compound, space group, functional, remark, result
MgAg2F4, No. 139, r2SCAN, has imaginary modes, lowest phonon frequency ω_min (imaginary shown as negative) -109 cm^-1; ω_max 611 cm^-1; maximum longitudinal phonon frequency at the Gamma point 611 cm^-1
NiBO3, R-3c, r2SCAN+U, has imaginary modes, lowest phonon frequency ω_min (imaginary shown as negative) -270 cm^-1
Cu2Bi3Sb3O14, No. 166, r2SCAN, has imaginary modes, lowest phonon frequency ω_min (imaginary shown as negative) -69 cm^-1
CuBaF6, No. 166, r2SCAN, has imaginary modes, lowest phonon frequency ω_min (imaginary shown as negative) -251 cm^-1
monoclinic InVO4, C2/m, r2SCAN, has imaginary modes, lowest phonon frequency ω_min (imaginary shown as negative) -49 cm^-1; ω_max 1054 cm^-1; maximum longitudinal phonon frequency at the Gamma point 1054 cm^-1
Zn3Ba4F14, No. 189, r2SCAN, has imaginary modes, lowest phonon frequency ω_min (imaginary shown as negative) -28 cm^-1; ω_max 472 cm^-1; maximum longitudinal phonon frequency at the Gamma point 471 cm^-1
CrBaF5, No. 15, r2SCAN+U, has imaginary modes, lowest phonon frequency ω_min (imaginary shown as negative) -17 cm^-1; ω_max 669 cm^-1; maximum longitudinal phonon frequency at the Gamma point 669 cm^-1
elpasolite InNaK2F6, -, r2SCAN, has imaginary modes, lowest phonon frequency ω_min (imaginary shown as negative) -78 cm^-1; ω_max 539 cm^-1; maximum longitudinal phonon frequency at the Gamma point 538 cm^-1
SrZrP2O8, No. 12, r2SCAN, has imaginary modes, lowest phonon frequency ω_min (imaginary shown as negative) -59 cm^-1; ω_max 1208 cm^-1; maximum longitudinal phonon frequency at the Gamma point 1207 cm^-1
Nb12O29, No. 12, r2SCAN, has imaginary modes, lowest phonon frequency ω_min (imaginary shown as negative) -70 cm^-1
Cs2AgBiBr6, Fm-3m, r2SCAN+rVV10, has imaginary modes, lowest phonon frequency ω_min (imaginary shown as negative) -15 cm^-1; ω_max 187 cm^-1
Y2Ba3O5F2, No. 139, r2SCAN, has imaginary modes, lowest phonon frequency ω_min (imaginary shown as negative) -113 cm^-1; ω_max 702 cm^-1; maximum longitudinal phonon frequency at the Gamma point 695 cm^-1
BaZn3V2O10H2, No. 166, r2SCAN, has imaginary modes, lowest phonon frequency ω_min (imaginary shown as negative) -21 cm^-1; ω_max 3123 cm^-1; maximum longitudinal phonon frequency at the Gamma point 3123 cm^-1
HfNb3P6O24, No. 146, r2SCAN, has imaginary modes, lowest phonon frequency ω_min (imaginary shown as negative) -166 cm^-1
RbNaThBr6, P-31c, r2SCAN+rVV10, has imaginary modes, lowest phonon frequency ω_min (imaginary shown as negative) -9 cm^-1; ω_max 214 cm^-1; maximum longitudinal phonon frequency at the Gamma point 214 cm^-1
L10 AuCu, -, r2SCAN, has imaginary modes, lowest phonon frequency ω_min (imaginary shown as negative) -18 cm^-1; ω_max 202 cm^-1